DFT results

When one excess Rh atom in hydrogenated a-SiCN at 21 at.% H (charge 0, mean over cells' lowest sites) is calculated with DD-PBE0 on r2SCAN geometries (remark: not checked against measurements; the glass is a bond-switching model; the guest binds to a flaw of the glass in some cells; the glass settled further in some cells), the incorporation energy relative to an isolated Rh atom is -4.37 eV.
We ran optB86b-vdW on r2SCAN geometries on the Sn interstitial in HfB2 (hafnium diboride) (space group P6/mmm) (remark: not checked against measurements; may not be converged with the cell's size; it pushes an atom of B off its site) and found that its heat of solution of Sn from bulk tin is 13.47 eV.
We ran r2SCAN meta-GGA on interstitial Y in Ta4N5 (space group I4/m) (remark: not checked against measurements) and found that its heat of solution of Y from bulk yttrium is 0.09 eV.
When one extra Co atom in carbon-doped silicon oxide (SiCOH) with a 1:3 methyl-to-Si ratio (charge -1, Fermi level at mid-gap, mean over cells' lowest sites) is calculated with r2SCAN meta-GGA (remark: not checked against measurements; the glass is a bond-switching model), the incorporation energy with respect to bulk Co is 5.14 eV and the incorporation energy relative to an isolated Co atom is 0.51 eV.
We ran PBEsol on r2SCAN geometries on La on Ru's site in Ru2Al3 (space group I4/mmm) (rich limits set by the pure elements or spontaneous vacancies, ignoring other compounds) (remark: not checked against measurements) and found that its solution energy of La under Ru-rich conditions, relative to bulk La is 4.13 eV and its solution energy of La under Al-rich conditions, relative to bulk La is 2.45 eV.
When the vanadium interstitial in TaB2 (tantalum diboride) (space group P6/mmm) is calculated with PBEsol on r2SCAN geometries (remark: not checked against measurements; it pushes an atom of B off its site), the heat of solution of V from bulk vanadium is 7.85 eV.
We ran RPBE on r2SCAN geometries on an Ir-for-N substitution in HfN (hafnium(III) nitride) (space group Fm-3m) (remark: not checked against measurements) and found that its solution energy of Ir relative to bulk Ir and N2 is 5.74 eV.
We ran r2SCAN+rVV10 on r2SCAN geometries on an W atom inserted into amorphous Si2N2O (charge +2, Fermi level at mid-gap, mean over cells' lowest sites) (remark: not checked against measurements; a learned potential made the glass; the guest binds to a flaw of the glass in some cells) and found that its incorporation energy with respect to bulk W is 4.94 eV and its incorporation energy relative to an isolated W atom is -3.41 eV.
We ran optB86b-vdW on r2SCAN geometries on a Nb-for-Ni substitution in NiSi2 (nickel disilicide) (space group Fm-3m) (rich limits set by the pure elements or spontaneous vacancies, ignoring other compounds) (remark: not checked against measurements) and found that its solution energy of Nb under Ni-rich conditions, relative to bulk Nb is 2.65 eV and its solution energy of Nb under Si-rich conditions, relative to bulk Nb is 1.66 eV.
When an Ir-for-C substitution in HfC (hafnium(IV) carbide) (space group Fm-3m) (rich limits set by the pure elements or spontaneous vacancies, ignoring other compounds) is calculated with r2SCAN meta-GGA (remark: not checked against measurements), the solution energy of Ir under Hf-rich conditions, relative to bulk Ir is 4.06 eV and the solution energy of Ir under C-rich conditions, relative to bulk Ir is 5.50 eV.
When a Mn-for-N substitution in Ta5N6 (space group P6_3/mcm) is calculated with optB86b-vdW on r2SCAN geometries (remark: not checked against measurements; a structure wasn't relaxed in its final electronic state; the lone guest isn't fully relaxed), the solution energy of Mn relative to bulk Mn and N2 is 3.91 eV.
We ran optB86b-vdW on r2SCAN geometries on an Ag-for-Si substitution in Ni2Si (dinickel silicide) (space group Pnma) (rich limits set by the pure elements or spontaneous vacancies, ignoring other compounds) (remark: not checked against measurements) and found that its solution energy of Ag under Ni-rich conditions, relative to bulk Ag is 0.68 eV and its solution energy of Ag under Si-rich conditions, relative to bulk Ag is 2.29 eV.
We ran PBEsol on r2SCAN geometries on Mn on Al's site in OsAl (space group Pm-3m) (rich limits set by the pure elements or spontaneous vacancies, ignoring other compounds) (remark: not checked against measurements) and found that its solution energy of Mn under Os-rich conditions, relative to bulk Mn is -0.07 eV and its solution energy of Mn under Al-rich conditions, relative to bulk Mn is 0.64 eV.
When the V_Al–P complex in Ni2Al3 (space group P-3m1) (the lowest of the inequivalent Al sites, P next to 5 Ni and 6 Al, including the vacancy's formation, P taken from P2 gas, removed Al referred to the pure element) is calculated with RPBE on rescaled r2SCAN geometries (remark: not checked against measurements), the dissolution energy neglecting zero-point vibrations is -0.11 eV and the energy of solution corrected for zero-point vibrations using r2SCAN frequencies is -0.09 eV.
When the V_Si–C complex in WSi2 (tungsten silicide) (space group I4/mmm) (C next to 1 Si and 4 W, including the vacancy's formation, C taken from diamond, removed Si referred to the pure element) is calculated with r2SCAN+rVV10 on rescaled r2SCAN geometries (remark: not checked against measurements; vacancy energies converge slowly with the cell's size in this crystal), the dissolution energy neglecting zero-point vibrations is 3.81 eV.
We ran r2SCAN meta-GGA on a Fe-for-Si substitution in Ni3Si (trinickel silicide) (space group Pm-3m) (remark: not checked against measurements) and found that its defect formation energy of dissolved Fe, chemical potentials fixed by bulk Fe and bulk Si is 1.64 eV.